Computed values

Q: What does DFT (PBEsol) give for HfZn2O4 (Pbam, #55) (remark: without LO-TO splitting)?
A: The highest zone-center phonon frequency is 693 cm⁻¹.

Q: What does r2SCAN meta-GGA give for Nb substituting for Co in D019 MoCo3 (P63/mmc) (1 in 18)?
A: The density of states within about 0.4 eV of the Fermi level is 0.787 states/eV per atom, the spin polarisation near the Fermi level is -2.28 %, the net spin moment of the cell is 11.83 μB and the largest spin moment on one atom is 1.099 μB.

Q: What does r2SCAN+SOC give for Sc3TaNb2C6 (C2/m) (remark: doubtful: it includes the strain energy of another functional's geometry)?
A: The formation energy is -0.84 eV per atom.

Q: What does DFT (PBEsol) give for Pt4Sr3BaTe4 (C2/m, #12)?
A: The transverse speed of sound in a polycrystal is 1.764 km/s and the elastic Debye temperature is 197.6 K.

Q: What does r2SCAN+D3(BJ)-ATM give for the (11-20) surface of SrBeSbH (P3m1) (12.6 Å film)?
A: The surface energy is 0.90 J/m².

Q: What does HSEsol give for V_{Sc} (q = 0) in Hf4ScN4 (I4/m, #87) (36 atoms/cell)?
A: The density of states within about 0.4 eV of the Fermi level is 0.255 states/eV per atom.

Task: estimate the DFT (PBEsol) result for Zn2Be2Te3Se (Pm, #6).
Answer: volume 23.5 Å³ per atom

Task: estimate the HSE06 hybrid DFT result for H_{i} (q = 0) in BiGaZn (F-43m, #216) (24 atoms/cell).
Answer: calculated gap between filled and empty levels 0.000 eV

Q: What does DFT (PBEsol) give for Fe4Ga2SnGe (I4/mmm)?
A: The volume is 12.3 Å³ per atom.

Q: What does r2SCAN meta-GGA give for a (111) thin film of Mg8SiSn3 (approximately 12 Å thick)?
A: The electron affinity is 2.82 eV.

Q: What does r2SCAN meta-GGA give for Pb5S4Te (Immm)?
A: The lattice constant a is 4.295 Å, the lattice constant b is 6.130 Å and the lattice constant c is 21.51 Å.

Q: What does DFT-LDA give for a (010)-oriented Ti2CaN3 surface (Immm, #71) (film 6.2 angstroms in thickness)?
A: The calculated band gap is 0.00 eV.

Q: What does SevenNet-0 (machine-learned potential) give for O_{C} (next to 3 Nb and 3 Ti) in Nb3TiC2N2 (R3m, #160) (1 in every 8 substituted)?
A: The substitution energy is -2.59 eV.

Q: What does DD-RSH-CAM+SOC give for Sb_{As} in YLi3As2 (C2/m, #12) (1 in every 8 substituted)?
A: The calculated widest gap near the Fermi level is 0.463 eV and the calculated gap between filled and empty levels is 0.463 eV.

Task: estimate the r2SCAN+rVV10 result for the (110) surface of V4W3Mn (P4/mmm) (4.2 Å film).
Answer: surface energy 3.49 J/m²

Task: estimate the optPBE-vdW result for V_{Hf} (q = 0) in In5FeHf (Pmmm, #47) (28-site supercell, all Δμ = 0 relative to the elemental phases) (remark: doubtful: it includes the strain energy of another functional's geometry).
Answer: formation energy -0.12 eV

Q: What does PET-OMAD-S+D3(BJ) (machine-learned potential) give for Zn4Be2TeSe5 (Cm, #8)?
A: The volume is 20.8 Å³ per atom.

Q: What does r2SCAN+D3(BJ) give for Al3InP4 (Pm, #6)?
A: The calculated widest gap near the Fermi level is 1.859 eV and the calculated gap between filled and empty levels is 1.859 eV.

Task: estimate the r2SCAN meta-GGA result for a (100)-oriented InPtMg surface (I4mm, #107) (film 13.9 angstroms in thickness).
Answer: calculated band gap 0.00 eV

Q: What does r2SCAN meta-GGA give for a (10-10)-oriented WNiP2 surface (P63/mmc, #194) (film 14.4 angstroms in thickness)?
A: The calculated band gap is 0.00 eV.

Q: What does r2SCAN+D3(BJ) give for a (100)-oriented Na2CN2 surface (C2/m, #12) (film 9.5 angstroms in thickness)?
A: The ionization potential is 4.32 eV.

Task: estimate the SevenNet-l3i5 (machine-learned potential) result for Si_{Ga} (site 5 of 6) in Ga6InAs6Sb (Cm, #8) (1 in every 18 substituted).
Answer: substitution energy 0.84 eV

Task: estimate the HSEsol result for the (100) surface of Sr2As (I4/mmm) (4.8 Å film).
Answer: electron affinity 2.12 eV

Q: What does DFT-LDA give for Re_{Nb} in Nb2BaO6 (Pbam, #55) (1 in every 8 substituted) (remark: doubtful: it includes the strain energy of another functional's geometry)?
A: The substitution energy is 5.07 eV.